DFT results

| formula | symmetry | case | theory | vacuum work function [eV] |
|---|---|---|---|---|
| WPt5 intermetallic | R32 | (10-10) face, film 8.3 angstroms in thickness | HSE | 5.1 |